DFT results

- SiF$_{4}$* dissociation to SiF$_{3}$* + F* on the Si-terminated (011) surface of MnP-type RhSi, axes ordered b < a < c, with a precoverage of 15.2 Si per nm², 1.58 nm² cell: rev-vdW-DF2 Si-F bond length in the transition state (breaking bond) 1.76 Å, magnitude of the imaginary frequency at the transition state in the rigid-slab approximation 108 cm^-1, q$_{ads}$(TS), net Bader charge -0.47 e, change in forward activation energy on including zero-point energy -0.05 eV